Calculated properties

AuIn [P4/mmm], (110) surface, 15.6 Å film by DFT-PBEsol -> E_surf 0.49 J/m²
ordered PtS0.4Se1.6 [P1, no. 1], bismuth incorporated on the platinum sublattice (Bi_Pt) (site 1 of 5), on 1 of 10 sublattice sites by rVV10 -> near-Fermi-level density of states (DOS, window half-width ≈ 0.4 eV) 0.270 states/eV per atom
ordered Zr0.5Ti0.5Ge(010) slab [Amm2, no. 38], 7.7 Å thick film by DFT-PBE -> workfunction 3.73 eV
B2AlAsSb2 [P3m1], (11-20) surface, 7.6 Å film by DFT-r2SCAN -> ionization potential 5.05 eV